Simulation summary

Within r²SCAN, Ba2RhIr3O12 (C2) is found to have a magnetic moment per atom of 0.00 Bohr magnetons per atom.
Zn2SeS (P-4m2) was studied in r²SCAN shifted to the HSE06 gap, where its optical absorption edge at 1 μm⁻¹ (direct transitions only) equals 2.81 eV, its theoretical absorption onset relative to the band gap equals 0.05 eV, its optical absorption edge at 10 μm⁻¹ (direct transitions only) equals 4.14 eV, its direct-transition absorption coefficient α(589 nm) equals 0.00 per μm and its theoretical maximum power conversion efficiency of a 0.5 μm thick solar cell from direct absorption equals 6.8 %.
GeO2 (Cc) was studied in r²SCAN, where its CBM effective mass equals 0.49 m0.
Within r²SCAN, Y4ZnPSe2 (P2/m) is found to have a plasma frequency of 2.48 eV, a √⟨v_F²⟩ of 3.16 ×10⁵ m/s, an electrical resistivity times electron MFP of 28.0 ×10⁻¹⁶ Ω m², a minimum plasma frequency of 2.21 eV, a maximum plasma frequency of 2.69 eV and a ρλ product along the best axis of 24.8 ×10⁻¹⁶ Ω m².
Within r²SCAN+rVV10, La4PtSe3 (Cmmm) is found to have a ΔH_f of -1.99 eV atom⁻¹.
BaSrZn2 (P4/mmm) was studied in r²SCAN, where its plasma frequency equals 4.49 eV, its √⟨v_F²⟩ equals 6.07 ×10⁵ m/s, its electrical resistivity times electron MFP equals 15.7 ×10⁻¹⁶ Ω m², its minimum plasma frequency equals 4.34 eV, its maximum plasma frequency equals 4.78 eV and its ρλ product along the best axis equals 14.2 ×10⁻¹⁶ Ω m².
Mg6In5Ga (Cmmm) was studied in r²SCAN, where its electron occupation of the 5s subshell per indium atom equals 1.4, its occupied In 5s band centre relative to E_F equals -5.45 eV, its electron occupation of the 5p subshell per indium atom equals 2.8, its occupied In 5p band centre relative to E_F equals -3.03 eV, its electron occupation of the 4s subshell per gallium atom equals 1.5 and its occupied Ga 4s band centre relative to E_F equals -5.76 eV.
Ba2Ag2USe5 (C2/m) was studied in HSE06, where its theoretical smallest valence-to-conduction band separation at the same k-point equals 2.13 eV.
KCd2RhF8 (P2/m) was studied in r²SCAN, where its ΔH_f equals -2.32 eV atom⁻¹.
BaAu2Si2 (P4/nmm) was studied in r²SCAN, where its interband ε_2 at 3 eV equals 9.7 and its interband ε_2 at 5 eV equals 6.5.
Within r²SCAN+rVV10, TlErTe2 (R-3m) is found to have an electron density-of-states effective mass of 2.8 m0, a N_C (300 K) of 1.2e+20 cm^-3, a spacing of the two lowest CBs of 0.42 eV, a valence-band hole effective mass of 0.22 m0, a m_dh* of 0.22 m0 and an effective density of states for holes at T = 300 K of 2.6e+18 cm^-3.
K2Li2HfSe4 (C2/m) was studied in r²SCAN with spin–orbit coupling, where its spin splitting of the valence band equals 0.00 meV, its spin-splitting coefficient α_VB equals 0.00 eV Å, its conduction band spin-splitting energy equals 0.00 meV and its conduction-band spin-splitting coefficient α equals 0.00 eV Å.